With DFT (LDA), we obtain for In3Rh4Sc (I4/mmm, #139) a formation energy from the elements of -0.66 eV atom⁻¹.